Simulation summary

Compound & Space group & Case & Method & Remark & Result \\
\hline
wurtzite aluminum nitride & - & nitrogen self-interstitial, charge +2, spin 1/2, about C1 symmetry, nucleus: Al with 4 N at 1.83 to 1.95 Å, 2.75 Å from the atom with the most spin & DD-PBE0 on HSE06 geometries & - & quadrupole coupling eQVzz/h of ²⁷Al 18.6 MHz; net spin on the atom (in its Voronoi cell) 0.033 electrons \\
corundum (aluminium oxide) & - & oxygen-site carbon, charge -1, spin 1/2, about C2 symmetry, nucleus: Al with 1 C at 1.88 Å and 5 O at 1.88 to 2.06 Å, 1.88 Å from the atom with the most spin, mean of 2 alike & r2SCAN on HSE06 geometries & - & quadrupole coupling eQVzz/h of ²⁷Al -15.5 MHz; net spin on the atom (in its Voronoi cell) 0.015 electrons \\
diamond cubic silicon & Fd-3m, no. 227 & aluminum–aluminum complex (Al_Si–Al_Si), charge -1, spin 1/2, about D3d symmetry, nucleus: Al with 3 Si at 2.40 to 2.41 Å and 1 Al at 2.64 Å, part of the defect and with the most spin, mean of 2 alike & DD-PBE0 on HSE06 geometries & - & quadrupole coupling eQVzz/h of ²⁷Al 10.8 MHz; net spin on the atom (in its Voronoi cell) 0.259 electrons \\
HfSiO4 & I41/amd & Al on Si's site, charge 0, spin 1/2, about Cs symmetry, nucleus: Al with 4 O at 1.70 to 1.82 Å, part of the defect, 1.82 Å from the atom with the most spin & DD-PBE0 on HSE06 geometries & a lower, rearranged state exists; the sign means little, as η is near 1 & quadrupole coupling eQVzz/h of ²⁷Al 14.1 MHz \\